First-principles data

amorphous InGaZnO4 of low density (5.53 g/cm³), O atom (bonded to 3 In; 3.49 Å from the defect) at an O vacancy (charge 0; the missing O was bonded to 2 In and 2 Ga; nearest metals Ga at 1.7 Å, In at 1.8 Å, In at 2.4 Å, Ga at 2.5 Å and In at 3.3 Å) | LAK on r2SCAN geometries (remark: such values missed their lab check; a learned potential made the glass; the sign means little, as η is near 1) | ¹⁷O quadrupolar coupling constant C_Q: 4.46 MHz
orthorhombic Pca2_1 Hf0.5Zr0.5O2 with La and Sc on 3.12% and 3.12% of the cation sites and compensating V_O on 1.56% of the O sites, stress-free cell, one SQS of composition Hf15Zr15LaScO63, uniform +P to -P reversal, polar ↔ spacer layers | HSE06 on r2SCAN+rVV10 geometries (remark: another path to the same state is lower) | calculated E_g (at the transition state): 5.03 eV